Calculated properties

When hexagonal CaPt2In in P63/mmc is calculated with DFT-PBEsol, the bulk modulus is 108 GPa.